| formula | symmetry | system | theory | remark | substitution energy E$_{sub}$ [eV] |
|---|---|---|---|---|---|
| MgCdZn4O6 | P3m1 | S substituting for O (site 3 of 6), 1 in 18 | LDA | - | 2.46 |
| Cu4InGa3O8 | P2/m | Si substituting for Ga (site 1 of 3), 1 in 6 | rev-vdW-DF2 | doubtful: it includes the strain energy of another functional's geometry | -0.36 |
| RhAsI | P3m1 | Ge$_{As}$ defect, substitution level 1/9 | PBE+D3(BJ) | - | 0.24 |
| In$_{2}$GaSb$_{3}$ | P3m1 | Cd$_{In}$ defect (site 1 of 2), substitution level 1/8 | PBEsol | - | 0.38 |
| Bi3SbSeTe5 | P1 | Pb substituting for Bi (next to 1 Se and 5 Te), 1 in 9 | PBE+D3(BJ) | doubtful | 0.12 |
| anti-bixbyite Be$_{3}$P$_{2}$ | - | Mg$_{Be}$ defect, substitution level 1/24 | PBEsol | - | -0.04 |
| ordered NiGe$_{0.5}$Si$_{0.5}$ | P2$_{1}$/m | In$_{Si}$ defect, substitution level 1/8 | PBEsol | - | 1.30 |
| Ga$_{3}$NPAs | P3m1 | Si$_{P}$ defect, substitution level 1/4 | PBE | - | 1.63 |
| In$_{2}$GaP$_{2}$As | P3m1 | Se$_{As}$ defect, substitution level 1/4 | PBE | doubtful | 0.10 |
| HfZrTiN$_{3}$ | P3m1 | Ta$_{Zr}$ defect, substitution level 1/4 | PET-OMat-S (machine-learned potential) | - | 1.64 |
| Pb3S2Se | P-1 | Br substituting for S (site 3 of 3), 1 in 12 | SevenNet-0 (machine-learned potential) | - | -0.67 |
| Cs$_{2}$HgS$_{2}$ | P2$_{1}$/c | Al$_{Hg}$ defect, substitution level 1/6 | PET-OMat-S (machine-learned potential) | - | 0.06 |
| Si6C5Ge | Cm | As substituting for C (site 3 of 5), 1 in 15 | PET-OMat-S (machine-learned potential) | - | 1.28 |
| Bi$_{2}$Sb$_{4}$Te$_{9}$ | P1 | P$_{Te}$ defect (site 3 of 9), substitution level 1/18 | PET-OMAD-S+D3(BJ) (machine-learned potential) | - | 0.83 |
| In4AlP3Sb2 | Cm | Si substituting for Sb (next to 3 Al and 1 In), 1 in 6 | r2SCAN | - | 1.24 |
| KLiMnO2 | C2/m | Fe substituting for Mn, 1 in 6 | AM05 | doubtful: it includes the strain energy of another functional's geometry | 0.82 |
| ordered Zr$_{0.5}$Ti$_{0.5}$Si$_{2}$ | F222 | Nb$_{Zr}$ defect, substitution level 1/6 | r2SCAN | - | -0.26 |
| ordered InSe$_{0.25}$S$_{0.75}$ | Pm | I$_{S}$ defect (site 1 of 3), substitution level 1/12 | PBEsol | - | 0.74 |
| SbSeI | Pnma | As substituting for Se, 1 in 8 | PET-OMat-S (machine-learned potential) | doubtful: it includes the strain energy of another functional's geometry | 1.07 |
| Sn2PbSi | P21/m | As substituting for Pb, 1 in 8 | LDA | doubtful: it includes the strain energy of another functional's geometry | -0.14 |
| NbWSSe$_{3}$ | P3m1 | P$_{S}$ defect, substitution level 1/4 | PET-OMAD-S (machine-learned potential) | doubtful: it includes the strain energy of another functional's geometry | 1.32 |
| Ge5Si11 | Pm | Ga substituting for Ge (site 3 of 5), 1 in 10 | BLYP | doubtful: it includes the strain energy of another functional's geometry | 0.17 |
| CaNi$_{2}$As$_{2}$ | I4/mmm | P$_{As}$ defect, substitution level 1/10 | LDA | doubtful: it includes the strain energy of another functional's geometry | -0.64 |
| ZnPb$_{2}$SnO$_{5}$ | P3m1 | Cl$_{O}$ defect (site 2 of 5), substitution level 1/20 | SevenNet-0 (machine-learned potential) | doubtful: it includes the strain energy of another functional's geometry | 1.35 |
| Mo3ReS8 | #25 | I on the S site (I_S) (site 1 of 4), 1 in 16 | r²SCAN+rVV10 | doubtful: it includes the strain energy of another functional's geometry | 1.51 |
| MoC | P6$_{3}$/mmc | In$_{Mo}$ defect, substitution level 1/18 | PBEsol | - | 4.48 |
| MgO | - | Cl$_{O}$ defect, substitution level 1/27 | SevenNet-l3i5 (machine-learned potential) | - | 5.62 |
| In$_{2}$Ga$_{3}$AlSbAs$_{5}$ | Cm | Ge$_{In}$ defect (next to 2 As and 2 Sb), substitution level 1/6 | r²SCAN+D3(BJ)-ATM+SOC | doubtful: it includes the strain energy of another functional's geometry | 0.84 |
| Li$_{3}$CaMnN$_{3}$ | R$\bar{3}$ | Cu$_{Ca}$ defect, substitution level 1/4 | r2SCAN | doubtful: it includes the strain energy of another functional's geometry | 4.09 |
| HfTiNbN3 | C2 | As substituting for N (site 2 of 3), 1 in 15 | PBEsol | doubtful | 4.87 |
| CuPt-ordered InAlP2 | R3m | Sn substituting for In, 1 in 7 | PET-OMat-S (machine-learned potential) | - | 0.56 |
| ordered Cd$_{0.5}$Hg$_{0.5}$Te | R3m | Li$_{Hg}$ defect, substitution level 1/7 | SevenNet-l3i5+D3(BJ) (machine-learned potential) | - | -1.34 |